Computed values

- strontium gold antimonide (Sr2Au2Sb) (C2/m), Sb_Au^0 defect, pure-element reservoirs, 30-atom supercell: PET-OMAD-S (machine-learned potential) ΔEf -0.01 eV
- MoCo2Al (Fm-3m), neutral Co-on-Mo antisite, 32-atom cell, from the pure elements: DFT (PBEsol) ΔEf -0.18 eV
- Ba2CdH6 (I4/mmm), neutral H vacancy (12-fold site), 45-atom cell, from the pure elements: AM05 (remark: doubtful: it includes the strain energy of another functional's geometry) ΔEf 1.23 eV
- lanthanum platinum germanide (La3Pt4Ge4) (Immm), V_La^0 defect (12-fold site), pure-element reservoirs, 33-atom supercell: DFT (PBEsol) ΔEf 4.56 eV
- YScCu (P4/nmm), neutral Cu vacancy, 24-atom cell, from the pure elements: r2SCAN+SOC (remark: doubtful: it includes the strain energy of another functional's geometry) ΔEf 1.25 eV
- ordered Hg0.25Zn0.75S (Pm), S_i^0 defect, pure-element reservoirs, 32-atom supercell: r2SCAN+rVV10 ΔEf 1.78 eV
- calcium tin phosphide (Ca4SnP) (P4/mmm), V_Sn^0 defect, pure-element reservoirs, 24-atom supercell: DFT (PBEsol) ΔEf 3.16 eV
- Sr-Cu-Zn-Sn compound Sr2Cu3ZnSn4 (P-4m2), Zn_Sn^0 defect (site 3 of 3), pure-element reservoirs, 30-atom supercell: hybrid DFT (HSE06) (remark: doubtful: it includes the strain energy of another functional's geometry) ΔEf 0.74 eV
- TaMo2CN2 (P-6m2), V_N^0 defect, pure-element reservoirs, 24-atom supercell: PET-OMat-S (machine-learned potential) ΔEf 3.15 eV
- BaCrP2O7 (P-1), V_O^0 defect (site 6 of 7), pure-element reservoirs, 44-atom supercell: hybrid DFT (HSE06) ΔEf 4.77 eV
- ordered In0.25Al0.75N (Amm2), Al_In^0 defect, pure-element reservoirs, 32-atom supercell: DFT (LDA) (remark: doubtful: it includes the strain energy of another functional's geometry) ΔEf -3.37 eV
- La4SbAs2Te (P2/m), V_Sb^0 defect, pure-element reservoirs, 32-atom supercell: r2SCAN+D3(BJ) ΔEf 3.81 eV
- FeCoAl (P3m1), neutral Fe vacancy (14-fold site), 36-atom cell, from the pure elements: mBEEF (remark: doubtful: it includes the strain energy of another functional's geometry) ΔEf 0.93 eV
- Sr5Si2Bi (I4/mcm), V_Bi^0 defect, pure-element reservoirs, 32-atom supercell: DFT (LDA) (remark: doubtful: it includes the strain energy of another functional's geometry) ΔEf 3.93 eV
- Mo2RhPt (P4/mmm), neutral Rh-on-Mo antisite, 32-atom cell, from the pure elements: PET-MAD-S 1.6 (machine-learned potential) ΔEf 0.11 eV
- VPt4SSe9 (P3m1), v_Pt^0 defect (site 2 of 4), pure-element reservoirs, 45-atom supercell: r2SCAN+D3(BJ)-ATM (remark: doubtful: it includes the strain energy of another functional's geometry) ΔEf 3.59 eV